First-principles data

Compound & Space group & Method & Remark & Energy of mixing from YPtSn and YPtGe in the F-43m structure [meV/atom] \\
\hline
Sn$_3$Pt$_4$Y$_4$Ge & P$\bar{4}$3m, No. 215 & DFT (r2SCAN) & doubtful: the cell and its end members may not have kept one structure & 9.648 \\